DFT results

According to r²SCAN+rVV10, TiSnS4 (C2/m) (remark: has imaginary modes; without LO-TO splitting) has a highest zone-center phonon of 359 cm-1. At the r²SCAN + SOC level, Ca3Ga5 (Cmcm) (remark: The undoped crystal's own electrons and holes change the coefficient by 10 μV/K or more up to 10²¹ per cm³ at 300 K, up to 10²¹ at 600 K and up to 10²¹ at 900 K, and the second set's often at heavier doping and lower temperature too. Those values hang on the overlap, and on giving electrons and holes the same relaxation time. r2SCAN can close a real gap. HSE06 gives these bands no gap) shows a undoped carriers of each sign (300 K) of 3.2e+21 per cm³, a undoped carriers of each sign (600 K) of 3.2e+21 per cm³ and a undoped carriers of each sign (900 K) of 3.2e+21 per cm³.